{"compound": "ordered TiTa0.5Nb0.5C2", "space_group": "#99", "method": "r2SCAN", "ρ(300 K) [uOhm cm]": 20.6}
{"compound": "ZrV3C4", "space_group": "#25", "system": "at the lattice parameters of TiV3C4", "method": "v2-sregTM", "near-Fermi-level density of states (DOS, window half-width ≈ 0.2 eV) [states/eV per atom]": 0.469}